Calculated properties

PBE0-D3(BJ)/SMD//B3LYP-D4 with no outer waters run on the aqueous equilibrium [Fe(NH2OH)(H2O)5]²⁺ + NH2OH ⇌ [Fe(NH2OH)2(H2O)4]²⁺ + H2O, ligand, in any protonation state: hydroxylamine (remark: the same calculation in ωB97M-V/SMD missed its lab check; the method's mean absolute error on like measurements is 10.0 log units) finished: log10 of the stability constant at 25 °C = 3.6
r²SCAN-D4/SMD//B3LYP-D4 with no outer waters run on the aqueous equilibrium [Cu(H2O)6]²⁺ + C9H6NO⁻ ⇌ [Cu(C9H6NO)(H2O)4]⁺ + 2 H2O, ligand, in any protonation state: 8-hydroxyquinolinate (remark: the same calculation in ωB97M-V/SMD missed its lab check; the method's mean absolute error on like measurements is 10.1 log units) finished: log10 of the stability constant at 25 °C = 24.1
r²SCAN-D4/SMD//B3LYP-D4 with 12 explicit outer waters run on [Cu(C₂H₈N₂)₂(H₂O)]²⁺ + C₂H₈N₂ ⇌ [Cu(C₂H₈N₂)₃]²⁺ + H₂O in water, ligand, in any protonation state: ethylenediamine (remark: the same calculation in ωB97M-V/SMD missed its lab check; the method's mean absolute error on like measurements is 2.9 log units; a structure keeps a stray imaginary mode) finished: log10 of the stability constant at 25 °C = -2.1
PBE0-D3(BJ)/SMD//B3LYP-D4 with 12 explicit outer waters run on binding of C₂O₄²⁻ to [La(C₂O₄)(H₂O)₆]⁺ in water to give [La(C₂O₄)₂(H₂O)₄]⁻ and 2 H₂O, ligand, in any protonation state: oxalate (remark: the same calculation in ωB97M-V/SMD missed its lab check; the method's mean absolute error on like measurements is 3.3 log units) finished: log10 of the stability constant at 25 °C = 5.2
PBE0-D3(BJ)/SMD//B3LYP-D4 with 12 explicit outer waters run on displacement of one H₂O from aqueous [Mn(H₂O)₆]³⁺ by SO₄²⁻ to form [Mn(SO₄)(H₂O)₅]⁺, ligand, in any protonation state: sulfate (remark: the same calculation in ωB97M-V/SMD missed its lab check; the method's mean absolute error on like measurements is 3.3 log units) finished: log10 of the stability constant at 25 °C = 11.1
PBE0-D3(BJ)/SMD//B3LYP-D4 with 12 explicit outer waters run on [Cu(C₃H₄N₂)₂(H₂O)₃]²⁺ + C₃H₄N₂ ⇌ [Cu(C₃H₄N₂)₃(H₂O)₂]²⁺ + H₂O in water, ligand, in any protonation state: imidazole (remark: the same calculation in ωB97M-V/SMD missed its lab check; the method's mean absolute error on like measurements is 3.3 log units) finished: log10 of the stability constant at 25 °C = 4.8
LC-ωPBE-D3(BJ)/SMD//B3LYP-D4 with no outer waters run on [Ni(C₅H₇O₂)(H₂O)₄]⁺(aq) + C₅H₇O₂⁻(aq) ⇌ [Ni(C₅H₇O₂)₂(H₂O)₂](aq) + 2 H₂O, ligand, in any protonation state: acetylacetonate (remark: the same calculation in ωB97M-V/SMD missed its lab check; the method's mean absolute error on like measurements is 10.4 log units) finished: log10 of the stability constant at 25 °C = 12.2
r²SCAN-D4/SMD//B3LYP-D4 with 12 explicit outer waters run on the aqueous equilibrium [Pd(C2H3N3)(H2O)3]²⁺ + C2H3N3 ⇌ [Pd(C2H3N3)2(H2O)2]²⁺ + H2O, ligand, in any protonation state: 1,2,4-triazole (remark: the same calculation in ωB97M-V/SMD missed its lab check; the method's mean absolute error on like measurements is 2.9 log units) finished: log10 of the stability constant at 25 °C = 9.4